First-principles data

- amorphous SiO2 with 4.1 OH per nm², reaction O-H* + HfCpCl3 → O-Hf(C5H5)Cl2* + HCl (HfCpCl3 = trichloro(cyclopentadienyl)hafnium) at a full inhibitor layer of (dimethylamino)trimethylsilane (bound by SiMe3(NMe2) + H* → SiC3H9* + C2H7N; 2.8 per nm²), 1.45 nm² cell: r2SCAN+rVV10 (remark: one patch of a glass that a learned potential made; the slab has a lower form) transition-state H–Cl distance (reacting atoms) 1.46 angstrom, transition-state Hf–O distance (reacting atoms) 2.11 angstrom, transition-state O–H distance (reacting atoms) 1.28 angstrom, transition-state Hf–Cl distance (reacting atoms) 3.07 angstrom
- gas-phase dissociative ionization e⁻ + InMe(AsH3) → In(AsH3)⁺ + CH3 + 2 e⁻: PBE0-D3(BJ)//ωB97X-D3(BJ) (remark: not checked against measurements) 0 K thermochemical threshold energy 7.45 eV
- bare Ru(0001), inhibitor layer of thiophene (bound by thiophene → C4H4S*), 1.57 nm² cell: r2SCAN+rVV10 (remark: this method missed its lab check on layers' densities and losses; a denser layer of further products may form) θ$_{sat}$, until sites run out or further molecules gain over 2.2 eV less than the first 2.5 molecules per nm²
- aqueous conversion of [Ti(H2NSO3)(OH)3(H2O)2] (distorted octahedral, singlet, ligand bound by 1 amide N) to [Ti(H2NSO3)(OH)3(H2O)] (octahedral, singlet, ligand bound by 1 amide N and 1 sulfuryl O), balanced by liquid water; ligand, in any protonation state: sulfamate: r2SCAN-D4/SMD//B3LYP-D4 with no outer waters (remark: not checked against measurements) Gibbs energy change under standard-state conditions at 25 °C -6.1 kJ/mol
- gaseous SiHBrI2⁻, doublet, anion of: bromodiiodosilane: ωB97X-D3(BJ) distance between the silicon and hydrogen atoms 1.487 angstrom, distance between the silicon and bromine atoms 2.284 angstrom, Si(center)–I(ligand) distance 2.650 angstrom, θ(Br–Si–H) 101 °, θ(Br–Si–I) 102 °, θ(H–Si–I) 96 °
- MoO$_{2}$Cl$_{2}$ adsorbed on bare bixbyite-structured Y$_{2}$O$_{3}$(111), coverage 0.52 per nm², intact: ωB97M-V//r2SCAN+rVV10 (remark: not checked against measurements; partly dissociated, with a bond stretched by over 18%; at best metastable, as a reacted form is lower in r2SCAN+rVV10) electronic adsorption energy ΔE$_{ads}$, exothermic negative -3.38 eV
- K$_{3}$Au$_{5}$In (Imma), r2SCAN structure, axes a < c < b: r2SCAN + Boltzmann transport with a constant mean free path (remark: this method missed its lab check) apparent carrier conc. n$_{Hall}$ at 295 K (from magnitude of avg. R$_{H}$) 0.507 ×10²² cm⁻³, carrier Hall mobility normalised to a mean free path of 1 nm at 295 K 3.27 cm²/Vs
- Si-doped GaAs (F-43m, 3.4×10²⁰ cm⁻³, 1.56% of As sites substituted), periodic array of neutral dopants, at the undoped r2SCAN lattice, no spin-orbit coupling: LAK on r2SCAN geometries (remark: not checked against measurements) Fermi level position below the valence band maximum of the undoped host at the same hole concentration with a jellium background 0.141 eV
- NiSi (Pnma), diffusion of interstitial Pt, axes b < a < c: RPBE on r2SCAN geometries (remark: not checked against measurements) diffusion barrier along [010] 2.60 eV, migration energy in the (100) plane 2.73 eV, activation energy for migration in three dimensions 2.79 eV, formation energy of the highest transition state for Pt migration, referenced to bulk Pt 2.97 eV, energy cost of the true interstitial over the most stable form, where it replaces a host atom on its site 1.66 eV, diffusion barrier between interstitial sites, excluding paths that rest on a host atom's site 0.95 eV
- H-saturated Ge(100)-2×1 (two H per dimer, one on each Ge), band of the rock of CH3 bonded to Si (mixed with the antisymmetric Si-C stretch of CH3 bonded to Si; the 3rd highest in wavenumber of 3 such; 3 modes per cell) at the reacting site after the step Ge-H* + SiMe3(NMe2) → Ge-SiMe3* + HNMe2, 1.3 nm² cell: r2SCAN+rVV10 (remark: not checked against measurements; this method's intensities are noisy on Si and Ge, and weak ones by twofold or more; the product may have lower forms) IR intensity per cell from the dynamic dipole normal to the surface 0.7 km/mol
- amorphous oxide with a metal composition of In:Ga:Zn = 2:2:1, In atom (bonded to 5 O at 2.04 to 2.61 Å), defect-free, quenched sample 4: r2SCAN with semicore states (remark: such values missed their lab check, which had only other elements; a learned potential made the glass) C_Q (e²qQ/h) of ¹¹⁵In -267 MHz
- gaseous WO(OMe), name: methoxooxotungsten: r2SCAN-D4//ωB97X-D3(BJ) (remark: not checked against measurements) ionisation energy (vertical) 8.43 eV, vertical electron affinity (VEA) 1.04 eV
- amorphous oxide with a metal composition of In:Ga:Zn = 2:1:3, O atom (bonded to 3 Zn; 3.28 Å from the defect) at an O vacancy holding two H (charge 0; as two H on metals; the missing O was bonded to 1 In, 1 Ga and 2 Zn; nearest metals Ga at 1.9 Å, Zn at 2.1 Å, Zn at 2.1 Å, In at 2.4 Å and Zn at 3.3 Å): r²SCAN (remark: such values missed their lab check; a learned potential made the glass) oxygen-17 quadrupolar coupling C_Q -2.00 MHz, asymmetry η$_{Q}$ of the quadrupole coupling tensor 0.67
- WOCl$_{4}$ on clean C54-TiSi$_{2}$(001), coverage 0.64 per nm², intact: optB88-vdW (remark: the thin slab distorts; the surface is metastable, as it has a lower form) shortest bond length between an O atom of the adsorbate and an Ti atom of the surface 1.86 angstrom
- free-standing (001) slab of monoclinic (P21/c) Hf$_{0.5}$Zr$_{0.5}$O$_{2}$ with 8 cation layers, Hf and Zr in alternate planes, with 2 × (O replaced by 2 F) on each face per 27 Å² cell: r2SCAN+rVV10 (remark: not checked against measurements) effective coordination number (ECoN) of cation layer 1 from the higher-vacuum-level surface 6.5, effective coordination number (ECoN) of cation layer 2 from the higher-vacuum-level surface 6.8, effective coordination number (ECoN) of cation layer 3 from the higher-vacuum-level surface 6.8, effective coordination number (ECoN) of cation layer 4 from the higher-vacuum-level surface 6.8, effective coordination number (ECoN) of cation layer 5 from the higher-vacuum-level surface 6.8, effective coordination number (ECoN) of cation layer 6 from the higher-vacuum-level surface 6.8
- P on In's site in free-standing monolayer InSe: rev-vdW-DF2 stable charge state at midgap Fermi level 0.00 e
- single Ni atom on free-standing monolayer 1H-MoSe$_{2}$ with one Se of the top layer substituted by O: RPBE on r2SCAN+rVV10 geometries (remark: the same calculation in r2SCAN+rVV10 missed its lab check) adsorption energy at the most stable site, relative to the isolated atom (positive = bound) 2.28 eV, energy at the global minimum site vs. adatom on the pristine sheet -0.02 eV
- CHC(O)CCHCHC(ads) → CCHCHCCO(ads) + CH(ads) on Rh(211): RPBE//rev-vdW-DF2 (remark: not checked against measurements) surface reaction energy ΔE, each adsorbate in its own cell -0.41 eV
- OH* on rutile SnO$_{2}$(110) fluorinated with 4.7 on-top and 4.7 bridging F per nm², coverage 0.78 per nm², intact: r2SCAN+rVV10 shortest bond length between an O atom of the adsorbate and an Sn atom of the surface 2.32 angstrom, shortest H···F hydrogen-bond distance (adsorbate O-H donor) 1.76 angstrom, maximum adsorption-induced O–H bond length change 0.025 angstrom
- diamond cubic Si, $\mathrm{Ni_{Si}}$, charge -2, spin 1, about C3v symmetry, nucleus: Si with 4 Si at 2.36 Å, 5.9 Å from the atom with the most spin, mean of 6 alike: HSE06 (remark: the isotropic part lacks core polarization) ²⁹Si Fermi contact term -12.1 MHz, anisotropic ²⁹Si hyperfine constant b (A∥ = a + 2b) -1.35 MHz
- SiCl$_{4}$ on clean Al(111), coverage 0.91 per nm², reacted: split into SiCl3 (on Al) and Cl (on Al), 1 Si-Cl bond opened: vdW-DF2 (remark: the same calculation in r2SCAN+rVV10 missed its lab check; the product may have another structure in this method; other products may be lower) adsorption energy with surface reaction, referenced to the gas-phase molecule (exothermic negative) -1.28 eV
- a free-standing (101) film of 5 cation layers cut from tetragonal (P42/nmc) HfO2, indexed on a 3.6 × 3.6 × 5.2 Å cell, with 4 × (O replaced by NH) on each face per 45 Å² cell: PBEsol on r2SCAN+rVV10 geometries (remark: not checked against measurements) energy of the parent bulk crystal relative to the bulk monoclinic (P21/c) phase 134.8 meV per cation
- amorphous In-Zn oxide (In:Zn = 1:1), Zn atom (with a share of the trapped electrons; neighbours O at 1.95, 1.97 and 2.01 Å; nearest metal In at 2.65 Å; 4.96 Å from the defect) at interstitial H (charge -1; as a hydroxyl; nearest metals Zn at 2.3 Å, In at 2.5 Å, In at 2.6 Å, In at 2.8 Å and In at 2.8 Å): HSE06 on r2SCAN geometries (remark: such values missed their lab check; a learned potential made the glass; metals trap two of the electrons, and in HSE06 such forms are almost never as stable as charge +1; includes a lasting rearrangement of the glass) ⁶⁷Zn quadrupolar coupling constant C_Q -14.3 MHz, asymmetry η$_{Q}$ of the quadrupole coupling tensor 0.73
- the gas-phase reaction MoCp2 + HOSiH2OSiH2OH → MoH(OSiH2OSiH2OH)Cp2, second reactant: a molecular model of a pair of neighbouring silanols; surface modeled: silica: ωB97X-D3(BJ) singlet TS entropy relative to isolated reactants (T = 298 K, p = 1 bar) -230.3 J/(mol K), ZPE contribution to ΔH‡ relative to the separated reactants on the singlet surface 2.0 kJ/mol